Computed values

Q: What does DFT (r2SCAN) give for Pd5NiTe [No. 123]?
A: The Ni-projected spin moment magnitude from a calculation with spin-orbit coupling is 1.35 Bohr magnetons.